First-principles data

- trigonal dititanium carbide (R-3m, #166): r2SCAN stiffness matrix element C11 331 GPa, stiffness matrix element C12 88.0 GPa, stiffness matrix element C13 60.0 GPa, stiffness matrix element C33 232 GPa, stiffness matrix element C44 40.9 GPa, stiffness matrix element C14 -34.9 GPa
- Ti4C2O (C2/m): r2SCAN Drude plasma energy ħΩ_p 3.03 eV, r.m.s. Fermi speed 3.03 ×10⁵ m/s, figure of merit ρ0λ 18.1 ×10⁻¹⁶ Ω m², minimum plasma energy ħω_p 2.35 eV, Drude plasma energy (maximum over directions) 3.46 eV, ρλ product along the best axis 13.5 ×10⁻¹⁶ Ω m²